Calculated properties

WC run on Cs₃RbNa₂BiAs (P3m1, trigonal) finished: volume per atom = 40.6 A^3/atom
MACE-MPA-0 (machine-learned potential) run on TaCoAgAl (F4̄3m, cubic) finished: volume per atom = 15.0 A^3/atom